{"compound": "AlSe3Si", "space_group": "P-31m", "system": "at 600 K", "method": "r²SCAN+rVV10", "upper cut-off frequency enclosing 50% of the integrated spectral thermal conductivity κ(ω) for 100 nm grains [cm^-1]": 63, "upper cut-off frequency enclosing 90% of the integrated spectral thermal conductivity κ(ω) for 100 nm grains [cm^-1]": 117}
{"compound": "LiCaGaN2", "space_group": "P21/c", "method": "r²SCAN", "mean phonon frequency ⟨ω⟩ for Li atoms [cm^-1]": 445, "mean phonon frequency ⟨ω⟩ for Ca atoms [cm^-1]": 228, "mean phonon frequency ⟨ω⟩ for Ga atoms [cm^-1]": 227, "mean phonon frequency ⟨ω⟩ for N atoms [cm^-1]": 462}
{"compound": "O7Si2SrTi", "space_group": "Cmcm", "system": "at 600 K", "method": "r²SCAN", "lattice thermal conductivity [W m-1 K-1]": 2.5, "phonon thermal conductivity of the isotopically pure crystal [W m-1 K-1]": 2.5, "lattice thermal conductivity κ_L for 100 nm grains [W m-1 K-1]": 2.4, "lattice component of thermal diffusivity [mm²/s]": 0.87, "constant-volume volumetric heat capacity ρc_v [MJ/(m³ K)]": 2.91, "heat-capacity-weighted anharmonic linewidth-to-frequency ratio in percent": 5.8}
{"compound": "Al3CuP2Se2", "space_group": "P-4m2", "system": "Al 2p3/2 photoelectron line", "method": "HSE", "binding energy E_B (E_VBM = 0) [eV]": 73.26}